Calculated properties

Calculations on trigonal TiMoTe$_{3}$F [P3m1, no. 156] with r2SCAN+rVV10 yield a vibrational free energy F$_{vib}$ at T = 50 K of 30 meV/atom, a vibrational free energy F$_{vib}$ at T = 100 K of 26 meV/atom, a vibrational free energy F$_{vib}$ at T = 200 K of 6 meV/atom, a vibrational free energy F$_{vib}$ at T = 298 K of -26 meV/atom, a vibrational free energy F$_{vib}$ at T = 600 K of -164 meV/atom and a vibrational free energy F$_{vib}$ at T = 1000 K of -406 meV/atom. With r2SCAN meta-GGA, we obtain for monoclinic Pr$_{3}$Si$_{2}$O$_{8}$Cl [C2/c, no. 15] an rms vibrational amplitude of Pr in the a direction at 298 K of 0.074 Å, a b-axis RMS displacement of Pr at 298 K of 0.073 Å, an rms displacement of Pr along c at 298 K of 0.068 Å, an rms vibrational amplitude of Si in the a direction at 298 K of 0.072 Å, a b-axis RMS displacement of Si at 298 K of 0.065 Å and an rms displacement of Si along c at 298 K of 0.062 Å.